Simulation summary

formula, symmetry, experiment, method, unit-cell parameter a [angstrom], lattice parameter c [angstrom], calculated density [g/cc], mean distance to the closest neighbouring atom [angstrom], shortest O–neighbor distance in the first coordination shell [angstrom], longest O–neighbour distance in the first coordination sphere [angstrom]
In6WO12, R-3, "a = 9.48, c = 8.941 Å (rhombohedral, powder, X-ray diffraction)", DFT-r2SCAN, 9.536, 8.973, 7.506, 2.024, 1.933, 2.255